Computed values

At the LDA level, Sr2PdGa3 (P-6m2) (remark: doubtful: it includes the strain energy of another functional's geometry) shows a ΔE_f of -0.57 eV/atom.
At the mBEEF level, the point defect I_S in orthorhombic SiS2 (1 in 24) (remark: doubtful: it includes the strain energy of another functional's geometry) shows a substitution energy E_sub of 2.46 eV.